Computed values

- Sc2HfIr3 (space group P4/mmm, #123): PET-MAD-S 1.6 (machine-learned potential) mean atomic volume 17.0 Å³ per atom
- ordered Mg0.5Hg0.5Se0.25Te0.75 (space group Pm, #6): DFT-HSE06 mean atomic volume 32.8 Å³ per atom
- UPtGa (space group P-62m, #189): AM05 (remark: doubtful: it includes the strain energy of another functional's geometry) ΔH_f -0.52 eV per atom
- NiAu3As8 (space group R-3, #148): DFT (LDA) density of states N(E) averaged over approximately E_F ± 0.4 eV 0.426 states/eV per atom
- MgZrPdAg (space group F-43m, #216): PET-MAD-S 1.6 (machine-learned potential) polycrystalline longitudinal elastic wave velocity v_l 4.155 km s⁻¹, transverse sound velocity v_t of the polycrystalline aggregate 1.882 km s⁻¹, Θ_D (elastic) 240.7 K
- Ca3Cu4Si2 (space group C2/m, #12): DFT-PBEsol density of states N(E) averaged over approximately E_F ± 0.4 eV 0.462 states/eV per atom
- TiHf2C2N (space group P3m1), neutral C-on-N antisite, 24-atom cell: DFT-r2SCAN density of states N(E) averaged over approximately E_F ± 0.4 eV 0.191 states/eV per atom
- PbCd3Se2Te2 (space group Cm, #8), Sb substitutional on Te (next to 4 Cd), 1 in every 8 substituted: DFT-r2SCAN calculated widest band gap in the vicinity of the Fermi level 1.157 eV, calculated energy gap between occupied and unoccupied states 0.000 eV
- NaSrLaBr6 (space group P3, #143), neutral native Br interstitial, 27-atom host supercell: DFT-HSE06 calculated widest band gap in the vicinity of the Fermi level 2.675 eV, calculated energy gap between occupied and unoccupied states 1.721 eV, total spin magnetic moment of the cell 1 μ_B, highest spin moment of any atom 0.546 μ_B
- CrNi2 (space group I4/mmm), (001) surface, 16.0 Å film: MVS density of states N(E) averaged over approximately E_F ± 0.2 eV 1.189 states/eV per atom
- Sc4RhPd2Ga(10-10) (space group R-3m, #166), 4.0 Å thin film: DFT-PBEsol surface formation energy 1.57 J/m²
- Ga3Se2S (space group P3m1), As substituting for Se (site 4 of 4), 1 in 12: r2SCAN+D3(BJ) energy of substitution 1.75 eV
- Ni2CuIn (space group I-4m2), neutral Cu vacancy, 32-atom cell, from the pure elements: SevenNet-0 (machine-learned potential) defect formation enthalpy ΔH_f 0.35 eV
- Mo3Rh (space group Pm-3n, #223): DFT-PBEsol Poisson's ratio from the Hill-averaged bulk and shear moduli 0.335, polycrystalline longitudinal elastic wave velocity v_l 6.269 km s⁻¹, transverse sound velocity v_t of the polycrystalline aggregate 3.120 km s⁻¹, Θ_D (elastic) 423.4 K
- Sn3As2S6 (space group P-3, #147): DFT-PBEsol calculated band gap 0.00 eV
- ordered W0.25Mo0.75Se1.75Te0.25 (space group Pm, #6): GFN1-xTB (tight binding) (remark: doubtful: it relaxed to a cell whose proportions differ from the given one's by over 8%) calculated widest band gap in the vicinity of the Fermi level 0.979 eV, calculated energy gap between occupied and unoccupied states 0.979 eV
- PbO2 (space group Pnma, #62), Y substitutional on Pb, 1 in every 8 substituted: DFT-PBEsol density of states N(E) averaged over approximately E_F ± 0.4 eV 0.806 states/eV per atom
- ordered Rb2S0.5Se0.5 (space group P4/mmm, #123), neutral S-on-Se antisite, 48-atom host supercell: DFT-HSE06 mean outward relaxation of the nearest neighbours around the defect -0.067 Å, largest displacement of a host atom 0.067 Å
- MgTi5N6 (space group C2/m), (010) surface, 4.5 Å film: DFT-PBEsol work function 3.64 eV
- Y4Au3Al (space group Pmm2, #25), neutral Al vacancy, 32-site supercell, all Δμ = 0 relative to the elemental phases: PET-MAD-S 1.6 (machine-learned potential) defect formation enthalpy ΔH_f 1.32 eV
- L21 MnCo2Al: r2SCAN+rVV10 density of states N(E) averaged over approximately E_F ± 0.4 eV 0.733 states/eV per atom, near-E_F spin polarization 27.37 %, highest spin moment of any atom 2.893 μ_B
- Nb2Sn3S7Se3 (space group Cm, #8), sheet, layer count 2: HSE06+D3(BJ) (remark: doubtful: this k-mesh is coarse for a metal) E_vac − E_CBM 5.44 eV
- ScMnGe(001) (space group P4/nmm, #129), 13.4 Å thin film: DFT (LDA) density of states N(E) averaged over approximately E_F ± 0.2 eV 0.651 states/eV per atom, near-E_F spin polarization -23.33 %, highest spin moment of any atom 1.931 μ_B
- KSrNb2O6F (space group Immm, #71), Hf substitutional on Nb, 1 in every 8 substituted: HISS (remark: doubtful) total spin magnetic moment of the cell 1 μ_B